Q: What does DFT-PBEsol give for the (110) surface of rock-salt EuO (8.8 Å slab) (remark: doubtful)?
A: The electronic density of states near the Fermi level (within about 0.2 eV) is 0.850 states/eV per atom and the near-E_F spin polarization is 92.32 %.

Q: What does DFT (LDA) give for W3Ge2Si4 [C2/m]?
A: The electronic density of states near the Fermi level (within about 0.2 eV) is 0.121 states/eV per atom.

Q: What does HSE06@PBE give for the (11-20) surface of MgGeN2 [R3m] (9.6 Å film)?
A: The IP is 5.76 eV.

Task: estimate the r2SCAN+rVV10 result for a neutral Al-on-Ga antisite in InGaAlSb3 [P3m1] (24-atom cell, from the pure elements) (remark: doubtful: it includes the strain energy of another functional's geometry).
Answer: defect formation enthalpy ΔH_f -0.09 eV